First-principles data

DFT-r2SCAN run on chalcopyrite MgSiP2 in I-42d finished: density = 2.28 g/cm³, energy above competing phases = -76 meV/atom, cohesive energy = 3.82 eV/atom [observed: density 2.29 g/cm³ (chalcopyrite, from lattice constants)]
G0W0 from r2SCAN run on BeAl2SiN4 in I-42m finished: calculated least direct gap by G0W0 with spin-orbit coupling = 5.51 eV, calculated excess of the least direct gap over the band gap by G0W0 with spin-orbit coupling = 0.00 eV
DFT-HSE06 run on MgZn2S3 in Imm2 finished: calculated least direct gap = 3.64 eV, density = 3.33 g/cm³, energy above competing phases = 15 meV/atom
r2SCAN+rVV10 run on MgSeO3 in Pnma, (001) facet finished: ionization potential = 6.68 eV
RPBE run on Ti3CO2 in Fddd, (010) facet (remark: on (010), next to Ti) finished: barrier to splitting adsorbed N2 in RPBE = 0.52 eV, energy of N2's fragments side by side in RPBE = -1.39 eV
r2SCAN+rVV10 run on Y5S7 in C2/m, (31-1) facet finished: work function = 2.89 eV
DFT-r2SCAN run on Mg2Pt3In in Cmmm finished: volume = 16.2 Å³/atom
DFT-r2SCAN run on Ca2Au3 in Immm finished: density = 9.65 g/cm³, energy above competing phases = 12 meV/atom, cohesive energy = 3.69 eV/atom, states at Fermi level = 0.38 per eV per atom
DFT-r2SCAN run on Ag2Cr3TaS8 in R-3m finished: bulk modulus = 86 GPa
DFT-HSE06 run on Ag2PbGeS4 in Ama2 finished: calculated band gap = 2.31 eV [observed: band gap 1.68 eV (orthorhombic)]
DFT-r2SCAN run on Mg8Tl in I4/mmm finished: density = 3.27 g/cm³, energy above competing phases = 12 meV/atom, cohesive energy = 1.76 eV/atom, states at Fermi level = 0.37 per eV per atom
r2SCAN+rVV10 run on Bi4As2S3 in P-3m1, V_Bi⁰ defect finished: change of the net moment by a vacancy = 0.00 μB
DFT-HSE06 run on elpasolite Cs2LiLuCl6 finished: calculated band gap = 6.77 eV
r2SCAN+rVV10 run on NaAcS2 in I41/amd finished: formation energy = -2.11 eV/atom
r2SCAN+rVV10 run on MgZr(BO3)2 in R-3 finished: calculated band gap = 4.85 eV
G0W0 from r2SCAN run on Mg3ZnTe4 in P-43m, atoms: as cut finished: calculated band gap by G0W0 = 3.49 eV
r2SCAN+rVV10 run on Sb10Se3 in R-3m finished: volume = 29.4 Å³/atom
the study of doping limits (r2SCAN, against HSE06's band edges) run on La6MoO12 in R-3 finished: n-type doping limit below the conduction-band bottom = 0.69 eV, p-type doping limit above the valence-band top = 1.35 eV
DFT-r2SCAN run on Hf3MnFe8 in P3m1, (11-21) facet finished: surface energy = 2.56 J/m2
DFT-r2SCAN run on Pd2B in Pnnm, (110) surface finished: adsorption energy of whole H2S in r2SCAN = -0.92 eV
DFT-r2SCAN run on AgTaO3 in R-3c finished: shear modulus = 74 GPa, Young's modulus = 196 GPa
r2SCAN+rVV10 run on C2SO4F4 in P21/c finished: depth of the self-trapped hole's level = 2.57 eV, hole self-trapping energy = 1.206 eV
DFT-PBEsol run on Ni4Ga3Ge in R3 finished: formation energy = -0.43 eV/atom
DFT-PBEsol run on B2 LiPd finished: bulk modulus = 86 GPa
r2SCAN, over all directions run on ScP5 in P21/m finished: electron effective mass = 0.44 m_e
HSE06+D3 run on SbAsSe3 in Pnma finished: calculated least direct gap = 0.91 eV, calculated band gap with spin-orbit coupling = 0.82 eV, density = 5.97 g/cm³, energy above competing phases = 10 meV/atom
r2SCAN+rVV10 run on LiBaSb in P63/mmc, (11-24) facet finished: surface energy = 0.69 J/m2
r2SCAN+D4 run on AgHgBr3 in C2/m, (100) facet (remark: perhaps lowered by a distortion) finished: surface energy = 0.14 J/m2
r2SCAN+rVV10 run on K2NbF6 in P-3m1 finished: largest atomic moment = 0.47 μB, magnetisation = 0.00 T, lead of parallel spins over the best other order = -5 meV per magnetic atom
DFT-r2SCAN run on CsCl-type MgRh in Pm-3m finished: magnetic moment = 0.00 μB/atom
r2SCAN+rVV10 run on LiCaSb in P4/nmm finished: volume = 24.7 Å³/atom
r2SCAN+rVV10 run on Bi2AsSe in R-3m, (10-11) facet finished: surface energy = 0.26 J/m2